Task: estimate the DFT-PBEsol result for Sn3Pb3Si2 (Pmm2, No. 25) (under 0.5 GPa pressure).
Answer: longest distance from Pb to its first shell of neighbours 2.953 Å and change in volume -1.127 %

Task: estimate the DFT-PBEsol result for BaPbTi2O6 (Amm2, No. 38) (under 3 GPa pressure).
Answer: longest distance from Pb to its first shell of neighbours 2.909 Å and change in volume -2.333 %

Q: What does rev-vdW-DF2 give for PbBr2 (Pnma, No. 62) (under uniaxial strain of -1% in the [100] direction)?
A: The longest distance from Pb to its first shell of neighbours is 3.060 Å and the mean transverse strain is 0.248 %.

Q: What does DFT-PBEsol give for Pb2ZrTiO6 (Amm2, No. 38) (under uniaxial strain of +1% in the [100] direction)?
A: The longest distance from Pb to its first shell of neighbours is 2.990 Å and the mean transverse strain is -0.388 %.

Q: What does rev-vdW-DF2 give for PbO (Pmn21) (-1.6% biaxial strain in the (010) plane)?
A: The longest distance from Pb to its first shell of neighbours is 2.459 Å and the strain normal to the (010) plane is 1.178 %.

Q: What does DFT-r2SCAN give for Pb3ZrTi2O9 (Cmmm, No. 65) (under 7.5 GPa pressure)?
A: The longest distance from Pb to its first shell of neighbours is 2.960 Å and the change in volume is -3.937 %.

Q: What does DFT-PBEsol give for α-PbF2 (Pnma, No. 62) (biaxial ε∥ = -0.5%, (010) plane)?
A: The longest distance from Pb to its first shell of neighbours is 2.610 Å and the strain normal to the (010) plane is 0.433 %.

Q: What does DFT-PBEsol give for SnPbGeSi (Pmm2) (-1.5% biaxial strain in the (001) plane)?
A: The longest distance from Pb to its first shell of neighbours is 2.699 Å and the strain normal to the (001) plane is 1.451 %.

Q: What does DFT-r2SCAN give for orthorhombic CsPbBr3?
A: The longest distance from Pb to its first shell of neighbours is 3.238 Å.

Task: estimate the r2SCAN+rVV10 result for PbGe3Se4 (Pm) (+3% biaxial strain in the (001) plane).
Answer: longest distance from Pb to its first shell of neighbours 3.557 Å and strain normal to the (001) plane -1.387 %

Q: What does DFT-r2SCAN give for PbPd2O3 (Cmmm, No. 65) (under 4 GPa pressure)?
A: The longest distance from Pb to its first shell of neighbours is 2.707 Å and the change in volume is -4.746 %.

Task: estimate the rev-vdW-DF2 result for SnPbSTe (Pmn21, No. 31) (biaxial ε∥ = -2%, (010) plane).
Answer: longest distance from Pb to its first shell of neighbours 2.896 Å and strain normal to the (010) plane 0.474 %

Q: What does DFT-PBEsol give for SnPbSi2Ge4 (Fmm2) (-4.5% biaxial strain in the (001) plane)?
A: The longest distance from Pb to its first shell of neighbours is 2.637 Å and the strain normal to the (001) plane is 3.893 %.

Q: What does DFT-r2SCAN give for PbZrO3 (Cmcm, No. 63) (under uniaxial strain of +0.8% in the [100] direction)?
A: The longest distance from Pb to its first shell of neighbours is 2.711 Å and the mean transverse strain is -0.183 %.

Q: What does DFT-PBEsol give for SnPbGe2 (Pmm2, No. 25) (biaxial ε∥ = -1.6%, (100) plane)?
A: The longest distance from Pb to its first shell of neighbours is 2.845 Å and the strain normal to the (100) plane is 1.662 %.

Task: estimate the DFT-PBE result for PbGa2O4 (Cc, No. 9) (biaxial ε∥ = +0.75%, (001) plane).
Answer: longest distance from Pb to its first shell of neighbours 2.438 Å and strain normal to the (001) plane -0.450 %

Q: What does DFT-PBEsol give for Pb2SnSe3 (Pmmm, No. 47) (under 3 GPa pressure)?
A: The longest distance from Pb to its first shell of neighbours is 3.174 Å and the change in volume is -4.609 %.

Task: estimate the DFT-PBEsol result for Pb2TiSnO6 (Pmm2, No. 25) (biaxial ε∥ = -0.75%, (001) plane).
Answer: longest distance from Pb to its first shell of neighbours 2.851 Å and strain normal to the (001) plane 1.100 %

Q: What does DFT-r2SCAN give for Pb6S5Se (C2/m) (+3% biaxial strain in the (001) plane)?
A: The longest distance from Pb to its first shell of neighbours is 3.147 Å and the strain normal to the (001) plane is -2.554 %.

Q: What does DFT-r2SCAN give for Pb3CdSn2S6 (Cmmm, No. 65)?
A: The longest distance from Pb to its first shell of neighbours is 3.216 Å.

Q: What does DFT-r2SCAN give for BaPbHfZrO6 (Pmmm, No. 47) (under uniaxial strain of +2% in the [010] direction)?
A: The longest distance from Pb to its first shell of neighbours is 3.006 Å and the mean transverse strain is -0.527 %.

Q: What does rev-vdW-DF2 give for PbSe (Cmcm, No. 63) (under uniaxial strain of -1.2% in the [100] direction)?
A: The longest distance from Pb to its first shell of neighbours is 3.091 Å and the mean transverse strain is 0.341 %.

Q: What does DFT-PBE give for BaSr3Pb4 (Cm) (-0.5% biaxial strain in the (001) plane)?
A: The longest distance from Pb to its first shell of neighbours is 3.870 Å and the strain normal to the (001) plane is 0.279 %.

Q: What does DFT-PBEsol give for BaPb2Zr3O9 (Amm2, No. 38) (under uniaxial strain of +3% in the [100] direction)?
A: The longest distance from Pb to its first shell of neighbours is 2.350 Å and the mean transverse strain is -0.677 %.